Simulation summary

HSEsol predicts that a N substitutional on O (N_O) in geikielite (magnesium metatitanate) in R-3, rhombohedral (with 16.7% nitrogen) has a calculated ε(lowest unoccupied) − ε(highest occupied) of 2.219 eV, a total magnetic moment per cell of 1 Bohr magnetons and a largest atomic spin magnetic moment of 0.566 Bohr magnetons.
GFN1-xTB (tight binding) predicts that a two-dimensional crystal of NbWS4 (niobium tungsten sulfide) has an electronic DOS in a window of about ±0.4 eV centered on the Fermi energy of 0.566 states/eV per atom.
GGA-PBE predicts that the MnP-type palladium monosilicide(0 0 1) surface in Pnma, orthorhombic (15.2 Å thick layer) (remark: doubtful: it includes the strain energy of another functional's geometry) has an E_surf of 1.6 J/m².
GGA-PBE predicts that a film with its surfaces parallel to the (0001) planes of elemental bismuth (thickness: approx. 8 Å) has an electronic DOS in a window of about ±0.2 eV centered on the Fermi energy of 0.092 states/eV per atom.
AM05 gives S substituting for N in AlN in F-43m (1 in 27) (remark: doubtful) a total magnetic moment per cell of 0.002 Bohr magnetons and a largest atomic spin magnetic moment of 0.000 Bohr magnetons.
GGA-PBE predicts that the (1 0 0) surface of ZnAuGe2 (zinc gold germanide) in Pmn21, orthorhombic (4.0 Å thick layer) has a WF of 4.2 eV.
GGA-PBE gives the C49 hafnium disilicide(1 1 0) surface in Cmcm, orthorhombic (7.1 Å thick layer) a mean NN distance of 2.521 angstrom, a film thickness t from the outermost nuclear positions of 5.932 angstrom and a minimum atomic pair distance r_min of 2.398 angstrom.
PBE+D3(BJ) gives neutral Br on the Pb site (Br_Pb) (next to 3 Br and 3 I) in Pb2BrI3 in P3m1, trigonal (24-atom supercell, elemental reference states) a formation energy of 2.7 eV.
GGA-PBE predicts that the Mg5S3Te2(1 0 0) surface in I-4m2, tetragonal (8.6 Å thick layer) has a VBM depth below vacuum of 5.4 eV.
GGA-PBEsol gives Li4H3O3Br in P21/m, monoclinic a conduction-band effective mass of 0.52 m_e.
revPBE gives the intermetallic RuIr(11-20) surface in R-3m, rhombohedral (8.1 Å thick layer) (remark: doubtful: it includes the strain energy of another functional's geometry) an E_surf of 2.8 J/m².
DFT-LDA predicts that Pb2SnTiO6 (lead tin titanium oxide) in Pm, monoclinic has a calculated width of the largest electronic gap close to EF of 1.726 eV and a calculated ε(lowest unoccupied) − ε(highest occupied) of 1.726 eV.